Computed values

Q: What does r2SCAN give for KTlSiF6 in F-43m?
A: The magnetic moment is 0.00 μB/atom.

Q: What does r2SCAN give for BaNH in Pnma?
A: The volume is 17.7 Å³/atom.

Q: What does r2SCAN+rVV10 give for Cu3VSe4 in P-43m?
A: The formation energy is -0.55 eV/atom.

Task: estimate the r2SCAN result for LuCu2InO4 in Pnnm.
Answer: density 7.07 g/cm³, energy above competing phases 46 meV/atom and cohesive energy 5.17 eV/atom

Q: What does HSE06 give for Rb2PdS2 in Immm?
A: The calculated least direct gap is 2.84 eV.

Q: What does our DFT code (r2SCAN) give for GaAs, doped with 10^18.85 cm⁻³ Be, grown at 900 °C with anion share 0.5?
A: The log10 of the holes per cm³ is 18.85, the acceptor level is 0.0202 eV, the log10 of the compensating charge per cm³ is 12.99 and the supersaturation is -0.964 eV.

Q: What does our DFT code (r2SCAN) give for SnS, doped with 10^19.85 cm⁻³ Na, grown at 450 °C with anion share 1?
A: The log10 of the holes per cm³ is 20.04, the log10 of the compensating charge per cm³ is 13.44, the log10 of the solubility per cm³ is 20.40 and the supersaturation is -0.178 eV.

Task: estimate the r2SCAN result for CaNi4In(100) in F-43m.
Answer: surface energy 1.47 J/m2

Task: estimate the PBEsol result for YRu2P2 in I4/mmm.
Answer: volume 15.2 Å³/atom

Task: estimate the VASP (PBEsol with hybrid band edges) result for SnSe doped to 10^20.1 cm⁻³ with lithium, grown at 400 °C in 10^−2.5 bar of hydrogen with the anion chemical potential a fraction 1 of the way from the anion-poor to the anion-rich limit, and subsequently annealed at 275 °C (remark: in holes, at the solubility limit).
Answer: log10 of the doping limit per cm³ 19.45

Q: What does our DFT code (PBEsol) give for the Si supercell with 3 O inserted and 1 Si deleted (structure no. 640529)?
A: The energy from the start is -0.37 eV.

Q: What does PET-MAD corrected by r2SCAN, by classical dynamics give for KBiF4 in I41/amd (element: F, temperature: 800, vacancies: 0)?
A: The log10 of F's tracer diffusion coefficient (or its upper limit) at 800 K in the perfect crystal, in dynamics under a potential corrected by DFT is -4.78 cm²/s, the log ionic conductivity of F (or its upper limit) at 800 K in the perfect crystal is 0.42 log₁₀ of S/cm and the activation energy of F's diffusion in the perfect crystal, in dynamics under a potential corrected by DFT is 0.21 eV.

Q: What does HSE06 give for Rb2PtI4Cl2 in I4/mmm?
A: The volume is 38.8 Å³/atom.

Q: What does HSE06+D3 give for TlPb2O2Br in P4mm?
A: The formation energy is -0.96 eV/atom.

Task: estimate the TASK result for TiFeOsSi in F-43m.
Answer: calculated excess of the least direct gap over the band gap in TASK 0.14 eV

Task: estimate the r2SCAN+rVV10 result for BaSnPoO6 in P312.
Answer: formation energy -1.77 eV/atom

Q: What does r2SCAN+rVV10 give for CsTaB6O12(10-14) in R-3?
A: The surface energy is 0.44 J/m2.

Task: estimate the r2SCAN+rVV10 result for Cu3TeI in P213.
Answer: formation energy 0.04 eV/atom

Q: What does HSE06 give for 2H-LiNbS2 in P63/mmc?
A: The calculated least direct gap is 1.97 eV.

Q: What does our DFT code (PBEsol) give for HfO2: polar orthorhombic HfO2 with 1 Al added, and 1 Hf and 2 O removed, in charge state +1, structure 4c8b76?
A: The energy from the start is 0.86 eV.

Q: What does VASP (PBEsol) give for Cu3Au (AuCu3 prototype, gold richness 1)?
A: The share of {100} facets is 41.6 %, the share of the leading facets is 41.6 %, the spread of the work function is 37 meV and the mean surface stress is -0.916 N/m.

Q: What does r2SCAN give for LiAgO in I4/mmm?
A: The volume is 13.2 Å³/atom.

Q: What does r2SCAN+rVV10 give for Rb2SnCl6 in Fm-3m?
A: The hole mass in the heaviest direction is 2.01 mₑ, the holes' distance to the next band at their edge is 0.00 eV, the electrons' least distance to the next band, among the states near their edge is 3.54 eV and the holes' least distance to the next band, among the states near their edge is 0.00 eV.

Task: estimate the r2SCAN result for Fe5AlSi4 in P212121.
Answer: magnetic moment 0.64 μB/atom